First-principles data

Compound; Space group; Theory; Remark; Energy of mixing from In5P2Sb3 and Al5P2Sb3 in the Imm2 structure [meV/atom]
Al4InP2Sb3; Imm2; DFT-HSE06; doubtful: it includes the strain energy of another functional's geometry; 12.95